Simulation summary

Nb2PdTe6 in C2/m / vdW-DF3-opt2 / ΔHf: -0.39 eV atom⁻¹
GdO9Ta3 in P2_1/m / DFT-HSE06 / theoretical smallest valence-to-conduction band separation at the same k-point: 5.05 eV / theoretical band gap with SOC: 4.84 eV
BiInPt2 in P-6m2 / DFT-r2SCAN / volume per atom: 21.6 Å^3/atom
In2O6SnZn in Ibca, carriers: electrons / HSE06 with spin-orbit coupling where it matters, at 300 K / density of states effective mass for electrons mde with the HSE06 hybrid functional: 0.24 m₀